With PBEsol, we obtain for LuRh3B (Pm-3m, No. 221) a formation energy per atom of -0.80 eV/atom.

With HSEsol, we obtain for In4Se3S2 (C2/m, No. 12) a theoretical VBM–CBM gap of 0.00 eV.